[DFT-HSE06] C (space group Fd-3m), Be on C's site next to a vacancy of C, charge +1, spin 1/2, about Cs symmetry, nucleus: C with 4 C at 1.53 to 1.56 Å, 5.97 Å from the atom with the most spin, mean of 2 alike (remark: may not be the lowest state of this charge): ¹³C isotropic hyperfine parameter a_iso = 13.0 MHz, dipolar ¹³C hyperfine coupling constant T (A∥ = a_iso + 2T) = 2.41 MHz, site spin magnetisation (Voronoi-cell integration) = 0.018 electrons, PAW-sphere s spin population of the atom = 0.002 electrons, PAW-sphere p spin population of the atom = 0.011 electrons
[PBEsol on HSE06 geometries] 4H-silicon carbide (space group P6_3mc, no. 186), (P_Si + Cl_C) complex, 4H polytype, charge +1, spin 1/2, on the hexagonal site of C and the hexagonal site of Si, about Cs symmetry, nucleus: C with 4 Si at 1.86 to 1.89 Å, 4.39 Å from the atom with the most spin, mean of 2 alike: ¹³C isotropic hyperfine parameter a_iso = 24.4 MHz, dipolar ¹³C hyperfine coupling constant T (A∥ = a_iso + 2T) = 0.91 MHz, site spin magnetisation (Voronoi-cell integration) = 0.013 electrons